compound; symmetry; theory; bulk modulus B [GPa]
orthorhombic LiNiAl2; Cmcm, no. 63; r²SCAN; 67
monoclinic lithium disilicate (Li2Si2O5); C2/c, no. 15; r²SCAN; 82
hexagonal TiAuGa; P63/mmc, no. 194; r²SCAN; 133
Cs2HgSiF6; Fm-3m; r²SCAN; 22
S-phase MgCuAl2; -; r²SCAN; 87
half-Heusler ScPdBi; -; r²SCAN+rVV10; 100
hexagonal GdTh2As2Te; P63/mmc, no. 194; r²SCAN+rVV10; 90
orthorhombic BaRe2B6; Immm, no. 71; r²SCAN; 238
cubic K3Sb; Fm-3m; r²SCAN+rVV10; 16
cubic AgPd3S4; Pm-3n, no. 223; r²SCAN; 114
tetragonal V2OsB2; P4/mbm, no. 127; r²SCAN; 319
NiAs-type vanadium phosphide; -; GGA-PBE; 170